Simulation summary

a-ErYO3 in contact with GaN
functional: DFT-r2SCAN
remark: a learned potential made the glass
ρ (insulator): 6.784 g/cm^3
high-frequency dielectric constant of the insulator: 3.763

a-Al0.6Dy0.4O1.5 in contact with 4H-SiC
functional: DFT-r2SCAN
remark: a learned potential made the glass
ρ (insulator): 5.436 g/cm^3
high-frequency dielectric constant of the insulator: 3.145

a-B0.9Ti0.1O1.55 in contact with InGaAs2
functional: DFT-r2SCAN
remark: a learned potential made the glass; this method failed its lab check
ρ (insulator): 1.670 g/cm^3
high-frequency dielectric constant of the insulator: 2.120

amorphous Al2Si2O7 on monolayer MoS2
functional: DFT-r2SCAN
remark: a learned potential made the glass; this method failed its lab check
ρ (insulator): 2.375 g/cm^3
high-frequency dielectric constant of the insulator: 2.264